Computed values

Pt2 Se5 Te1 Zr1 (Cm), two-dimensional crystal, 3 ML
functional: rVV10
hole mass (harmonic mean over directions): 1.444 m_e

TaV3Te8 (tantalum vanadium telluride) (R-3m), two-dimensional crystal, 1L nanosheet
functional: TM
computed band gap: 0.00 eV